Simulation summary

Experimentally, ZnSiAs2 (I-42d) has a density of 4.7 g/cm³ (chalcopyrite). According to r2SCAN+rVV10, chalcopyrite ZnSiAs2 has a D_calc of 4.75 g/cm3, an energy above the lowest-energy combination of other phases of -111 meV atom⁻¹ and an atomization energy per atom of 3.42 eV per atom.
At the DFT (r2SCAN) level, the niobium technetium zinc silicide Nb3Tc4ZnSi (I4mm) (spin-orbit: if heavy) shows a r2SCAN resistivity of a square wire of width 8 nm at 300 K, including any spin-orbit correction of 28.4 uOhm cm.
At the r2SCAN+rVV10 level, the strontium lanthanum oxide Sr2LaO3 (C2/m) shows a mean atomic volume of 16.9 Å3/atom.
According to r2SCAN+rVV10, the ruthenium gallium germanide Ru4GaGe3 (P4/mmm) has a calculated energy band gap of 0.00 eV.
According to r2SCAN's bands fitted to HSE06's (with spin-orbit coupling), BaSnGeAs2 (P42mc) (temperature: 300, bands: hse06, carriers: electrons, doping: 19) has a SOC-included HSE06 gap of the input bands of 0.87 eV.
According to Boltzmann equation in PET-MAD, on a structure that the potential relaxed and DFT didn't, Tl2S (R-3m) (temperature: 300) has an avg. phonon linewidth/frequency (300 K, BTE, ML potential) of 8.36 %.
According to DFT (r2SCAN), the neodymium lutetium scandium oxide NdLuSc2O6 (Ibca) has a formation energy of -3.73 eV per atom.
According to rev-vdW-DF2, NO3Br (P2_1/m) has a mean atomic volume of 18.0 Å3/atom.
At the DFT (r2SCAN) level, KSnS2 (R-3m) shows a formation energy of -0.82 eV per atom.
According to DFT (r2SCAN), a (10-1)-oriented surface of manganese aluminum germanide Mn2Al3Ge (C2) has a surface formation energy of 1.15 J m⁻².
According to DFT (r2SCAN), the PtSiS(100) surface (P2_13) has an E_vac − E_VBM of 5.66 eV.
According to r2SCAN's bands fitted to HSE06's (with spin-orbit coupling), the yttrium arsenide YAs (P-6m2) has a band gap (+) or band overlap (−) of the band structure used, in HSE06 with SOC of 0.03 eV.
According to r2SCAN with independent particles and HSE06's gap, where absorption reaches 1 per μm, Zn3Ge2Te5 (R3m) (remark: by direct transitions alone, 0.03 eV above the indirect gap) has an optical absorption edge taken at α = 1 μm⁻¹ of 1.61 eV.
At the DFT (r2SCAN) level, the indium sulfide In4S3 (Pnnm) shows a formation energy of -0.55 eV per atom.
According to anisotropic Eliashberg theory in r2SCAN, intermetallic LaMg4Pd (Pmma) has a superconducting transition temperature from anisotropic Eliashberg theory in r2SCAN, including any correction for spin-orbit coupling of 0.6 K.
According to strained cells' stresses (r2SCAN), anduoite (RuAs2) (temperature: 300, bands: hse06, carriers: electrons, doping: 19) has an AMSET input longitudinal modulus of 322 GPa.